formula & system & functional & remark & saddle-point energy relative to the neutral dangling bond and H$_2$S at infinite separation [eV] \\
\hline
a Ga dangling bond (backed by three N) near the interface of SiO2 on the polar faces of GaN & 0.7 Å into the GaN from interface 1, the Ga face, (0001), of GaN against SiO2, total charge 0, reaction: Ga• + H2S → Ga-SH + H & r2SCAN+rVV10 & one path at one site in one model; a route with other bond changes is lower; the released atom ends up bonded, not free; more than one step, with one saddle converged; not checked against measurements & 1.20 \\